DFT results

- Pt2In3 [P-3m1], Na substituting for In (6-fold site), 1 in 18: r²SCAN+rVV10 density of states within about 0.4 eV of the Fermi level 0.224 states/eV per atom
- cobalt distannide [No. 140]: HSEsol density of states within about 0.4 eV of the Fermi level 0.309 states/eV per atom
- WAlO4 [No. 12], Pd-for-Al substitution, 1 of 8 replaced: SG4 calculated widest gap near the Fermi level 0.429 eV, calculated gap between filled and empty levels 0.000 eV
- Ag8SbAs2 [C2/m]: r2SCAN meta-GGA formation energy 0.11 eV/atom
- Au8Cu7Mo [Fmmm], close pair: EAM (force field) interaction energy of the pair (negative for attraction) -0.096 eV
- TcP3 [No. 62], (010) face, 6.1 Å thick: DFT-LDA work function 4.77 eV
- TiSnTe4 [Cmc21]: mBEEF calculated band gap 0.19 eV
- Pb2Sn2S3Te [P-1], (100) surface, 13.8 Å film: DFT (PBEsol) (remark: doubtful: the cells may differ in a second way, such as a distortion that only some of them made, so their differences needn't come from the stated change) calculated smallest direct gap 0.786 eV
- L21 Co2MnGa, Al-for-Ga substitution, 1 of 8 replaced: r2SCAN meta-GGA density of states within about 0.4 eV of the Fermi level 0.781 states/eV per atom, spin polarisation near the Fermi level 8.58 %, net spin moment of the cell 35.17 μB, largest spin moment on one atom 3.041 μB
- Zr3Au2Zn4 [No. 12], (001) face, 21.0 Å thick: HISS calculated band gap 0.00 eV
- In2Al3P2As3 [No. 5], (100) face, 4.5 Å thick: r2SCAN meta-GGA electron affinity 4.83 eV
- Fe8Sn [No. 139], (001) face, 7.1 Å thick: r2SCAN meta-GGA surface energy 2.02 J/m2